Calculated properties

## Fd3̄m MgAl₂O₄(111) on a Pmc2₁ ScAlN₂(100) [wurtzite (11-20)] substrate
r2SCAN+rVV10 with HSE06 band edges results
Ev(MgAl₂O₄) - Ev(ScAlN₂): -3.27 eV
Ec(MgAl₂O₄) - Ec(ScAlN₂): -0.206 eV

## Nb3Au on amorphous SiO2
r2SCAN with HSE06 band edges results
remark: a learned potential made the glass; doubtful
p-type SBH: 4.98 eV

## P3̄m1 CaI₂(0001) on a P6₃/m Si₃N₄(0001) substrate
r2SCAN+rVV10 with HSE06 band edges results
Ev(CaI₂) - Ev(Si₃N₄): -1.68 eV
Ec(CaI₂) - Ec(Si₃N₄): -3.19 eV

## P213 PdGa(100) on Pm-3m TbZn(110), fit 3
r2SCAN+rVV10 results
work of separation: 2.54 J/m^2
shortest film–substrate distance: 2.51 angstrom
Φ(PdGa) − Φ(TbZn): 0.829 eV